Computed values

[r²SCAN on r²SCAN+rVV10 geometries] clean Cu(111), surface Cu atom (bonded to 9 Cu, and to I of the adsorbate; level with the adsorbate-free surface's top heavy atom; one of 11 alike) beside reacted GeI4 (split into GeI (on Cu) and 3 × I (on Cu)), surface coverage 1.14 nm⁻² (remark: other products may be lower): Bader charge on Cu in the ground state = 0.08 e, Bader charge on Cu in the core-hole state, including the charge of the hole = 0.58 e, spread of initial-state Cu 2p3/2 binding-energy shifts over like sites (maximum minus minimum) = 0.19 eV
[DFT-PBEsol] hexagonal Co (space group P6_3/mmc), cleavage through a sheet of Cu on Co sites in the (0001) plane, Cu in the uncleaved crystal, Cu areal density 4.78 nm⁻², i.e. 1 per 4 primitive 2D cells, uncharged cell, interlayer spacing 1.98 Å at the cut: Cu Bader charge = -0.11 e, closest Cu-Co contact = 2.461 Å, atomic magnetic moment of copper = 0.12 μB, elongation along the sheet normal = 0.05 Å